Simulation summary

r²SCAN on r²SCAN+rVV10 geometries predicts that one N2 molecule in GeSe2 in non-crystalline form (remark: not checked against measurements; a learned potential made the glass; in some cells counted from a lower form of the glass, or the top is approximate, as no saddle converged) has an overall diffusion barrier along the optimal minimum-energy path (MEP) through the glass, referenced to the lowest-energy site (5-cell median) of 0.81 eV.
rev-vdW-DF2 on r²SCAN+rVV10 geometries predicts that one N2 molecule in amorphous Y2O3 (remark: not checked against measurements; a learned potential made the glass; in some cells the gas is partly an ion, which semilocal DFT favours, or a lower path may be missing, or counted from a lower form of the glass, or one of the path's saddles is unconfirmed, so the barrier may be too low) has an overall diffusion barrier along the optimal minimum-energy path (MEP) through the glass, referenced to the lowest-energy site (5-cell median) of 2.37 eV.
r²SCAN on r²SCAN+rVV10 geometries gives one Xe atom in H-containing amorphous SiBCN (8 at.% H, simulated as Si28B24N54C8H10) (at one cell's bottleneck, in a ring of 8 Si, 3 B and 11 N atoms, centred 1.71 Å from the nearest atom of the undisturbed glass, closest contact Xe to H 2.51 Å) (remark: not checked against measurements; the glass is a bond-switching model; counted from a lower form of the glass) an E_TS − E_min for diffusion (TS: highest point of the easiest path through the glass, min: lowest-energy site) of 3.47 eV.
rev-vdW-DF2 on r²SCAN+rVV10 geometries gives one He atom in Ta3N5 in non-crystalline form (remark: not checked against measurements; a learned potential made the glass; in some cells counted from a lower form of the glass) an overall diffusion barrier along the optimal minimum-energy path (MEP) through the glass, referenced to the lowest-energy site (5-cell median) of 1.63 eV.
r²SCAN on r²SCAN+rVV10 geometries gives one Ar atom in LaAlO3 in non-crystalline form (remark: not checked against measurements; a learned potential made the glass; in some cells one of the path's saddles is unconfirmed, so the barrier may be too low, or counted from a lower form of the glass, or a structure isn't fully relaxed) an overall diffusion barrier along the optimal minimum-energy path (MEP) through the glass, referenced to the lowest-energy site (5-cell median) of 2.55 eV.
PBE0-D3(BJ) on r²SCAN+rVV10 geometries predicts that one NH3 molecule in amorphous hydrogenated silicon carbonitride (a-SiCN:H) containing 21 at.% hydrogen (Si46N32C26H28 model) (at one cell's bottleneck, in a ring of 10 Si, 6 C and 4 N atoms, centred 1.79 Å from the nearest atom of the undisturbed glass, closest contact H to N 1.85 Å) (remark: not checked against measurements; the glass is a bond-switching model; for the intact gas, which may also react with the glass; counted from a lower form of the glass) has an E_TS − E_min for diffusion (TS: highest point of the easiest path through the glass, min: lowest-energy site) of 2.22 eV.